r²SCAN+D3(BJ) predicts that CaLaPd<sub>2</sub>As<sub>2</sub> in No. 164 has an average volume per atom of 21.4 Å³/atom.
BLYP gives PtCu5 in P4/mmm an average DOS within approximately ±0.2 eV of the Fermi level of 0.331 states/eV per atom.
vdW-DF-C09 predicts that CoPdAgIn in Pmmm (remark: doubtful: it relaxed to a cell whose proportions differ from the given one's by over 8%) has an average DOS within approximately ±0.2 eV of the Fermi level of 0.933 states/eV per atom, an avg. Fermi velocity v<sub>F</sub> of 2.009 10⁵ m/s, a near-E<sub>F</sub> spin polarization of -72.93 % and a maximum site-projected spin moment of 1.131 μ_B.
MS-B86bl predicts that ZrV2N in P4/nmm has a formation enthalpy of -0.83 eV/atom.
r2SCAN predicts that Ga<sub>6</sub>AlSb<sub>7</sub> in No. 119 has an average volume per atom of 28.9 Å³/atom.
r²SCAN0 gives BeO in No. 225 a calculated VBM–CBM gap of 11.75 eV. In experiments on BeO (P63mc), the band gap is 10.6 eV.
HSE12s gives 3R-NbSe2 in R3m (-1% biaxial strain in the (0001) plane) a calculated VBM–CBM gap of 0.00 eV. Experiment gives unstrained NbSe2 (P63/mmc) a band gap of 0 eV (a metal, no gap).
r²SCAN+SOC gives NbTi<sub>5</sub>C<sub>6</sub> in No. 164 an average DOS within approximately ±0.4 eV of the Fermi level of 0.203 states/eV per atom.